{"formula": "Sr2CaInO", "sg": "P4/mmm", "xc": "MS-PBEl", "enthalpy of formation [eV atom⁻¹]": -1.31}
{"formula": "CuGaC4N4", "sg": "P-43m, no. 215", "xc": "LDA", "enthalpy of formation [eV atom⁻¹]": 0.36}
{"formula": "Zr2Au3", "sg": "P4/nmm, no. 129", "xc": "r²SCAN", "enthalpy of formation [eV atom⁻¹]": -0.64}
{"formula": "BaPd2Ga", "sg": "R-3m, no. 166", "xc": "BEEF-vdW", "enthalpy of formation [eV atom⁻¹]": -0.69}
{"formula": "Zr6GaZn", "sg": "P-6m2, no. 187", "xc": "PET-OMat-S (machine-learned potential)", "enthalpy of formation [eV atom⁻¹]": -0.20}
{"formula": "Hf2RuTiO8", "sg": "Cmmm, no. 65", "xc": "GGA-PBEsol", "enthalpy of formation [eV atom⁻¹]": -2.78}
{"formula": "LuZn2In", "sg": "Fm-3m", "xc": "GGA-PBEsol", "enthalpy of formation [eV atom⁻¹]": -0.24}
{"formula": "ZrW2B2", "sg": "I4/mmm", "xc": "rev-vdW-DF2", "remark": "doubtful: it includes the strain energy of another functional's geometry", "enthalpy of formation [eV atom⁻¹]": -0.34}
{"formula": "AuZn", "sg": "Pnma, no. 62", "xc": "MACE-MPA-0 (machine-learned potential)", "enthalpy of formation [eV atom⁻¹]": -0.19, "lab value": "AuZn (Pm-3m): formation enthalpy -46.1 kJ/mol (298 K)"}
{"formula": "Cs2LaLuS4", "sg": "P-3m1", "xc": "PET-MAD-S 1.6+D3(BJ) (machine-learned potential)", "enthalpy of formation [eV atom⁻¹]": -2.23}
{"formula": "Au3Ga2B", "sg": "Pmm2, no. 25", "xc": "PET-OMat-S (machine-learned potential)", "enthalpy of formation [eV atom⁻¹]": 0.19}
{"formula": "AsSeI", "sg": "P21/m", "xc": "rev-vdW-DF2", "enthalpy of formation [eV atom⁻¹]": -0.35}
{"formula": "CaCuSiGe2", "sg": "I4mm, no. 107", "xc": "HSE06", "remark": "doubtful: it includes the strain energy of another functional's geometry", "enthalpy of formation [eV atom⁻¹]": -0.24}
{"formula": "VTaNbC3", "sg": "P4mm", "xc": "HSE06", "enthalpy of formation [eV atom⁻¹]": -0.62}
{"formula": "ordered Cd0.5Zn0.5S0.25Te0.75", "sg": "P3m1, no. 156", "xc": "r²SCAN", "enthalpy of formation [eV atom⁻¹]": -0.55}
{"formula": "AgNi3Al4", "sg": "Cmmm, no. 65", "xc": "LDA", "enthalpy of formation [eV atom⁻¹]": -0.54}
{"formula": "CsClF6", "sg": "R-3", "xc": "r²SCAN", "enthalpy of formation [eV atom⁻¹]": -1.29}
{"formula": "Sc3OsRuAu", "sg": "I4/mmm", "xc": "PET-OMAD-S (machine-learned potential)", "enthalpy of formation [eV atom⁻¹]": -0.63}
{"formula": "WRh2Cu", "sg": "I4/mmm", "xc": "vdW-DF2", "remark": "doubtful: it includes the strain energy of another functional's geometry", "enthalpy of formation [eV atom⁻¹]": -0.02}
{"formula": "Pb2CdSnTe4", "sg": "R3m, no. 160", "xc": "BLYP", "remark": "doubtful: it relaxed to a cell whose proportions differ from the given one's by over 8%", "enthalpy of formation [eV atom⁻¹]": -0.38}
{"formula": "TiPdCu", "sg": "I4mm, no. 107", "xc": "r²SCAN", "enthalpy of formation [eV atom⁻¹]": -0.45}
{"formula": "Hf2PtS2Se4", "sg": "P3m1, no. 156", "xc": "HSE06", "remark": "doubtful: it includes the strain energy of another functional's geometry", "enthalpy of formation [eV atom⁻¹]": -1.18}
{"formula": "Zr4Se3S5", "sg": "Cm", "xc": "vdW-DF2", "remark": "doubtful: it includes the strain energy of another functional's geometry", "enthalpy of formation [eV atom⁻¹]": -1.74}
{"formula": "Ba2SrY", "sg": "Pmmm, no. 47", "xc": "GGA-PBEsol", "enthalpy of formation [eV atom⁻¹]": 0.19}
{"formula": "RbCsY2Se4", "sg": "P-6m2", "xc": "r2SCAN+D3(BJ)+SOC", "enthalpy of formation [eV atom⁻¹]": -2.06}
{"formula": "Fr2PI3Br2", "sg": "Cm, no. 8", "xc": "BEEF-vdW", "enthalpy of formation [eV atom⁻¹]": -1.08}
{"formula": "ScIn2AlO6", "sg": "C2/m, no. 12", "xc": "HSE06", "enthalpy of formation [eV atom⁻¹]": -2.45}
{"formula": "Zn6S5O", "sg": "Pm", "xc": "LDA", "remark": "doubtful: it includes the strain energy of another functional's geometry", "enthalpy of formation [eV atom⁻¹]": -0.96}
{"formula": "MgMoSe4", "sg": "P2/c, no. 13", "xc": "GGA-PBEsol", "enthalpy of formation [eV atom⁻¹]": -0.44}
{"formula": "AlNbO4", "sg": "F-43m, no. 216", "xc": "r2SCAN+D3(BJ)-ATM", "enthalpy of formation [eV atom⁻¹]": -2.95}
{"formula": "AgBTeSe", "sg": "I212121, no. 24", "xc": "r²SCAN", "enthalpy of formation [eV atom⁻¹]": 0.01}
{"formula": "NbRu2Al", "sg": "Fm-3m", "xc": "AM05+SOC", "enthalpy of formation [eV atom⁻¹]": -0.63}